First-principles data

At the scalar-relativistic r²SCAN level, the isolated neutral Cu–Sb diatomic system (lowest electronic state found, spin-unrestricted) shows a net number of unpaired electrons at 0.3 Å of 2, a net number of unpaired electrons at 0.4 Å of 2, a net number of unpaired electrons at 0.45 Å of 0.00, a net number of unpaired electrons at 0.5 Å of 0.00, a net number of unpaired electrons at 0.6 Å of 0.00 and a net number of unpaired electrons at 0.7 Å of 0.00.
According to r2SCAN meta-GGA, zinc blende AlN doped with 41.7% Sc on the cation sites (stress-free, one quasi-random Al28Sc20N48 cell) has an a lattice parameter of 4.579 angstrom.
According to harmonic transition-state theory on optB88-vdW//rev-vdW-DF2, the reaction SiH3OH* → SiH3* + OH* on Si-terminated tetragonal WSi2(112) (remark: the same calculation in rev-vdW-DF2 missed its lab check on barriers) has a log₁₀ of the forward rate constant kf (s⁻¹) at 200 °C of 7.0, a log₁₀ of the forward rate constant kf (s⁻¹) at 300 °C of 7.8, a log₁₀ of the forward rate constant kf (s⁻¹) at 400 °C of 8.3, a log10 of the reverse rate coefficient in s⁻¹ per surface site at 300 °C, for unit coverages of the reacting species of -1.6 and a log10 of the reaction probability per gas-surface collision at 300 °C of -3.7.
At the r2SCAN meta-GGA level, cubic Ta (tantalum) (Im-3m, #229) (in shear on (112) along [11-1], other stresses relaxed) shows an E_strain at shear strain γ = 28% of 209.5 meV per atom, an E_strain at shear strain γ = 31.5% of 261.6 meV per atom, an E_strain at shear strain γ = 35% of 316.9 meV per atom, an E_strain at shear strain γ = 38.5% of 374.6 meV per atom, an E_strain at shear strain γ = 42% of 433.1 meV per atom and an E_strain at shear strain γ = 45.5% of 490.8 meV per atom.
According to r2SCAN meta-GGA, interstitial B at the coincidence interface of C54 TiSi2(001) with Si-terminated 3C-SiC(111) (one solute atom per 0.59 nm², matched at 3:7 surface cells, rotated by 10.7°, SiC strained by 1.6% and 1%, with a the shortest axis and c the longest) (remark: this method missed its lab check; an idealized interface, with no sites tried inside the SiC; a lower, rearranged form isn't counted; includes a transfer of charge that parted faces wouldn't have) has a free-surface minus interface segregation energy per solute atom (Rice-Wang, negative = embrittling), with the solute on the SiC fracture surface of -0.90 eV and a change in interfacial work of separation ΔW_sep per area, solute on the SiC side after fracture of -0.24 J/m².
At the RPBE-D3//r²SCAN+rVV10 level, InEt3 adsorbed on bare wurtzite ZnO(10-10) (coverage 0.75 per nm², intact) (remark: not checked against measurements; partly dissociated, with a bond stretched by over 18%; at best metastable, as a reacted form is lower in r2SCAN+rVV10) shows a binding energy to the surface (negative if bound) of -2.21 eV.
According to r²SCAN+rVV10, a T-phase (P42/nmc) Hf0.5Zr0.5O2 (110) film with 8 layers of metal ions and vacuum on both sides (indexed on a 3.6 × 3.6 × 5.2 Å cell, Hf and Zr in alternate planes, with 2 H2O taken up on each face per 26 Å² cell) (remark: not checked against measurements; it may have no barrier to the lower form; sensitive to the arrangement of H; only metastable; the k-mesh can miss a band edge) has an E_vac − E_CBM(bulk) averaged over both faces of 1.22 eV.
At the r²SCAN+rVV10 level, the reaction [CH2O3S]H* + RuO4 → [CH2O3S]ORuO2(OH)* at a full inhibitor layer of methanesulfonic acid (bound by MeSO3H + OH* → CH3SO3* + H2O; 3.4 per nm²) on amorphous SiO2 with 4.1 OH/nm² (1.45 nm² cell) (remark: an unconfirmed saddle; one patch of a glass that a learned potential made; the slab has a lower form) shows a reacting H-O distance at the transition state of 1.09 angstrom, a reacting C-O distance at the transition state of 2.26 angstrom and a reacting C-H distance at the transition state of 1.52 angstrom.